Calculated properties

clean (010)-oriented NiSi surface (Pnma convention, b shorter than a and c), Al atom (in C3H10AlN; bonded to H and N, and to Ni and Si of the surface) of reacted AlH3(NMe3) (split into C3H11AlN (on Ni and Si) and H (on Si)), θ = 0.89 nm⁻² by r2SCAN+rVV10 (remark: the thin slab distorts; the surface is metastable, as it has a lower form; other products may be lower) => bond length Al-H 1.80 Å, bond length Al-N 2.06 Å, bond length Al-Ni (to the surface) 2.35 Å, bond length Al-Si (to the surface) 2.41 Å, height above the adsorbate-free surface's top heavy atom 1.2 Å
bare α-Al2O3(0001), surface Al atom (bonded to H and 3 O; 0.6 Å above the adsorbate-free surface's top heavy atom; one of 2 alike) beside reacted SiH2 (split into Si (on O) and 2 × H (on Al)), coverage 0.73 per nm² by r2SCAN+rVV10 (remark: other products may be lower) => bond length Al-H 1.58 Å, shortest bond length Al-O 1.73 Å, longest bond length Al-O 1.91 Å
(101)-oriented α-cristobalite SiO$_{2}$ with a single-silanol surface concentration of 4.9 × 10¹⁴ cm⁻², Al atom (bonded to H and 2 C, and to O of the surface) of intact adsorbed AlHMe2, θ = 0.61 nm⁻² by r2SCAN+rVV10 => bond length Al-H 1.65 Å, shortest bond length Al-C 1.95 Å, longest bond length Al-C 1.96 Å, bond length Al-O (to the surface) 1.97 Å, height above the adsorbate-free surface's top heavy atom 1.5 Å
gaseous trihydrido(trimethylamine)aluminium (AlH3(NMe3)), Al atom (bonded to 3 H and N), gas phase, single molecule by r2SCAN+rVV10 => bond length Al-H 1.60 Å, bond length Al-N 2.04 Å